DFT results

Compound	System	Method	Remark	Overall reaction energy, normalized per atom removed [eV]
HfF4(-111)	reaction Hf* + 4 F* + SiCl4(g) → Hf vacancy + HfF3Cl(g) + SiFCl3(g) at a top Hf atom (originally bonded to 6 F), 1.78 nm² supercell	rev-vdW-DF2//r²SCAN+rVV10	r2SCAN+rVV10 missed its lab check on which materials etch	2.08